CdCa₂Sb₂ (Pnma, #62)
functional: r²SCAN+rVV10
centroid of the Ca-projected phonon DOS: 151 cm⁻¹
centroid of the Cd-projected phonon DOS: 96 cm⁻¹
centroid of the Sb-projected phonon DOS: 104 cm⁻¹

AlMn₂Ag₂S₆ (C2/m, #12)
functional: r2SCAN
mean phonon frequency: 196 cm⁻¹
Debye temp. (from avg. phonon frequency): 375 K
widest gap in the phonon density of states: 0 cm⁻¹
vibrational zero-point energy: 36.4 meV/atom
c_V(298 K): 0.461 J/(g K)

MgNH (P6/m, #175)
functional: r2SCAN
centroid of the Mg-projected phonon DOS: 318 cm⁻¹
centroid of the N-projected phonon DOS: 490 cm⁻¹
centroid of the H-projected phonon DOS: 1475 cm⁻¹

B-type AlP₃O₉
functional: r2SCAN
centroid of the Al-projected phonon DOS: 419 cm⁻¹
centroid of the P-projected phonon DOS: 657 cm⁻¹
centroid of the O-projected phonon DOS: 559 cm⁻¹

IrPtBaO₆ (P312, #149)
functional: r2SCAN
centroid of the Ba-projected phonon DOS: 91 cm⁻¹
centroid of the Pt-projected phonon DOS: 190 cm⁻¹
centroid of the Ir-projected phonon DOS: 198 cm⁻¹
centroid of the O-projected phonon DOS: 453 cm⁻¹

GdP₅ (P2₁/m, #11)
functional: r2SCAN
mean phonon frequency: 267 cm⁻¹
Debye temp. (from avg. phonon frequency): 512 K
widest gap in the phonon density of states: 85 cm⁻¹
vibrational zero-point energy: 49.7 meV/atom
c_V(298 K): 0.408 J/(g K)

Cr₂CoAg₂S₆ (C2/m, #12)
functional: r2SCAN
mean phonon frequency: 231 cm⁻¹
Debye temp. (from avg. phonon frequency): 443 K
widest gap in the phonon density of states: 0 cm⁻¹
vibrational zero-point energy: 42.9 meV/atom
c_V(298 K): 0.426 J/(g K)

AuIn5Se8 (F-43m)
functional: r²SCAN+rVV10
mean phonon frequency: 125 cm⁻¹
Debye temp. (from avg. phonon frequency): 240 K
widest gap in the phonon density of states: 0 cm⁻¹
vibrational zero-point energy: 23.3 meV/atom
c_V(298 K): 0.240 J/(g K)

Rh₃Nb (Pm3̄m, #221)
functional: r2SCAN
centroid of the Nb-projected phonon DOS: 166 cm⁻¹
centroid of the Rh-projected phonon DOS: 174 cm⁻¹

Ba8SrSb6 (R-3)
functional: r²SCAN+rVV10
centroid of the Ba-projected phonon DOS: 73 cm⁻¹
centroid of the Sr-projected phonon DOS: 75 cm⁻¹
centroid of the Sb-projected phonon DOS: 88 cm⁻¹

Ba2OBr2 (Ibam)
functional: r²SCAN+rVV10
centroid of the Ba-projected phonon DOS: 94 cm⁻¹
centroid of the O-projected phonon DOS: 320 cm⁻¹
centroid of the Br-projected phonon DOS: 82 cm⁻¹

ordered Sr₃.₅Ca₀.₅PdO₆ (R32, #155)
functional: r2SCAN
centroid of the Sr-projected phonon DOS: 146 cm⁻¹
centroid of the Ca-projected phonon DOS: 254 cm⁻¹
centroid of the Pd-projected phonon DOS: 256 cm⁻¹
centroid of the O-projected phonon DOS: 378 cm⁻¹

AsPO₅ (P2₁2₁2₁, #19)
functional: r2SCAN
centroid of the As-projected phonon DOS: 321 cm⁻¹
centroid of the P-projected phonon DOS: 645 cm⁻¹
centroid of the O-projected phonon DOS: 547 cm⁻¹

SrAl2O4 (P21)
functional: r2SCAN
centroid of the Sr-projected phonon DOS: 128 cm⁻¹
centroid of the Al-projected phonon DOS: 491 cm⁻¹
centroid of the O-projected phonon DOS: 469 cm⁻¹

Zn2SiO5 (Imm2)
functional: r2SCAN
centroid of the Zn-projected phonon DOS: 188 cm⁻¹
centroid of the Si-projected phonon DOS: 597 cm⁻¹
centroid of the O-projected phonon DOS: 484 cm⁻¹

MnPO₄F (P1̄, #2)
functional: r²SCAN+U
centroid of the Mn-projected phonon DOS: 348 cm⁻¹
centroid of the P-projected phonon DOS: 620 cm⁻¹
centroid of the O-projected phonon DOS: 523 cm⁻¹
centroid of the F-projected phonon DOS: 344 cm⁻¹